| crystal | space group | theory | remark | ΔH_mix relative to SiSe (Cmc21) and SiS (Cmc21) [meV/atom] |
|---|---|---|---|---|
| ordered SiSe₀.₇₅S₀.₂₅ | P1, no. 1 | HSE06 | doubtful: it includes the strain energy of another functional's geometry | 2.729 |